| Crystal | Space group | System | Theory | Remark | Result | measured |
|---|---|---|---|---|---|---|
| AsFO | Pna21 | - | r²SCAN+D3(BJ) | without LO-TO splitting | highest phonon wavenumber at q = 0 (without LO–TO splitting) 804 cm⁻¹ | - |
| GaIn4As3P2 | R3m | at 3 GPa | PBEsol | - | volume per atom 24.8 Å³ per atom | - |
| ZrTi2AgN | P4/mmm | -1% uniaxial strain along [110] | r²SCAN+D3(BJ)+SOC | - | volume per atom 15.0 Å³ per atom | - |
| BaZrAs2 | P63/mmc | - | r2SCAN | without LO-TO splitting | highest phonon wavenumber at q = 0 (without LO–TO splitting) 228 cm⁻¹ | - |
| CsKBr2 | R-3m | at 1 GPa | HSE06 | - | calculated minimum direct energy gap 5.576 eV | - |
| AgCs2F6Rh | Fm-3m | - | HSE06 | - | calculated electronic band gap 3.74 eV | - |
| BaO3Pd | P63mc | - | DSH | - | calculated electronic band gap 4.78 eV | - |
| Ta4AuSiC2 | P-6m2 | - | HSE06 | - | heat of formation -0.58 eV per atom | - |
| AlInSb2 | P-4m2 | -0.8% biaxial strain in the (001) plane | PET-MAD-S 1.6+D3(BJ) (machine-learned potential) | - | total energy per atom referenced to zero strain 0.827 meV/atom; average in-plane stress (tensile positive) -0.524 GPa | - |
| GaHf2Sb3 | P-4m2 | at 3 GPa | rSCAN | - | volume per atom 21.4 Å³ per atom | - |
| Co4Hf3V | Im-3m | - | PBEsol+SOC | - | electronic DOS in a window of about ±0.4 eV centered on the Fermi energy 0.912 states/eV per atom; largest local spin magnetic moment μ_spin 1.559 μ_B; maximum absolute local orbital moment 0.057 μ_B | - |
| Fr2NbOF5 | I4mm | - | PBEsol | - | stiffness matrix element C33 19.75 GPa; stiffness matrix element C44 4.74 GPa; ν_VRH 0.348; polycrystalline P-wave velocity 1.955 km s⁻¹; transverse elastic wave velocity in the polycrystal 0.943 km s⁻¹; Debye temperature ΘD from the average sound velocity 111.7 K | - |
| BiHgNaSr | F-43m | - | vdW-DF2 | - | volume per atom 33.6 Å³ per atom | - |
| Cu2GeSeTe2 | Cmc21 | - | PET-OMat-S (machine-learned potential) | - | heat of formation -0.13 eV per atom | - |
| RuCuAl2 | Fm-3m | - | optB88-vdW | - | lowest zone-center optical phonon frequency (negative if imaginary) 144.2 cm⁻¹ | - |
| STeZn2 | P3m1 | +1.5% uniaxial strain along [0001] | LDA | - | volume per atom 23.4 Å³ per atom | - |
| Ag2BaGaGe | I4mm | - | PBEsol | - | lowest zone-center optical phonon frequency (negative if imaginary) 41.52 cm⁻¹ | - |
| Cd6MgSe5Te2 | R3m | - | MACE-MPA-0 (machine-learned potential) | - | lowest zone-center optical phonon frequency (negative if imaginary) 17.06 cm⁻¹ | - |
| Ba2HfPtO6 | Fm-3m | - | r²SCAN+D3(BJ)-ATM | doubtful | conduction-band effective mass 0.47 m₀ | - |
| rock-salt cadmium(II) oxide | - | - | PBEsol | - | electronic DOS in a window of about ±0.4 eV centered on the Fermi energy 0.303 states/eV per atom | - |
| Ce2O2Se (cerium oxyselenide) | P-3m1 | on the lattice of Ce2O2S | MACE-MPA-0 (machine-learned potential) | without LO-TO splitting | highest phonon wavenumber at q = 0 (without LO–TO splitting) 359 cm⁻¹ | - |
| chalcopyrite CdGeP2 | I-42d | -1.5% uniaxial strain along [001], other dimensions held | PBEsol | - | calculated minimum direct energy gap 0.891 eV | unstrained CdGeP2 (chalcopyrite, I-42d): band gap = 1.72 eV (298 K, direct) |
| AlO | Immm | - | PBEsol | - | highest Γ-point phonon frequency of the simulation cell 697.0 cm⁻¹ | - |
| MoNi2Ru | Pmm2 | - | PBEsol | - | ν_VRH 0.329; polycrystalline P-wave velocity 6.273 km s⁻¹; transverse elastic wave velocity in the polycrystal 3.167 km s⁻¹; Debye temperature ΘD from the average sound velocity 458.1 K | - |
| AuRuZn2 | P4/mmm | - | PBEsol | without LO-TO splitting | highest phonon wavenumber at q = 0 (without LO–TO splitting) 231 cm⁻¹ | - |
| S3SnTaTe | P3m1 | - | r²SCAN+D3(BJ) | - | electronic DOS in a window of about ±0.2 eV centered on the Fermi energy 0.569 states/eV per atom | - |
| Ge3Sn5 | P1 | - | MS-PBEl | doubtful: it includes the strain energy of another functional's geometry | heat of formation 0.14 eV per atom | - |
| Al2AuY | Cmcm | - | SevenNet-l3i5 (machine-learned potential) | - | heat of formation -0.69 eV per atom | - |
| CeMgSn | I4/mmm | - | PET-OMat-S (machine-learned potential) | - | volume per atom 27.7 Å³ per atom | - |
| Hf2W3 | R-3m | - | PBEsol | - | electronic DOS in a window of about ±0.2 eV centered on the Fermi energy 0.910 states/eV per atom; GH 73.99 GPa; Young's modulus (Voigt–Reuss–Hill average) 198.8 GPa; stiffness matrix element C11 301.0 GPa; stiffness matrix element C12 160.5 GPa; stiffness matrix element C13 163.2 GPa | - |
| BaIn2Mg2Sc | P-3m1 | - | PET-OMat-S (machine-learned potential) | - | lowest zone-center optical phonon frequency (negative if imaginary) 59.53 cm⁻¹ | - |
| Cu10InSn | C2/m | - | BEEF-vdW | - | calculated electronic band gap 0.00 eV | - |